Calculated properties

When Zr(OH)₂F₂ + H₂O → Zr(OH)₃F + HF (gas-phase protonolysis) is calculated with r2SCAN-D4//ωB97X-D3(BJ) (remark: the same calculation in ωB97M-V missed its lab check on transition metals' reaction enthalpies), the heat of reaction ΔH at 298 K is 56.0 kJ mol⁻¹. We ran rev-vdW-DF2 on Au3 adsorbed on single-layer 1T-PtSe₂ (lowest form found, unreacted with the surface) (remark: the same calculation in r2SCAN+rVV10 missed its lab check) and found that its energy gain per atom on clustering of isolated adatoms (positive if clustering is favorable) is 0.61 eV, its detachment energy of one atom to an isolated adatom is 1.05 eV, its energy per atom above the bulk-metal reference is 1.28 eV and its Eb/n relative to isolated gas-phase atoms (positive = bound) is 2.09 eV.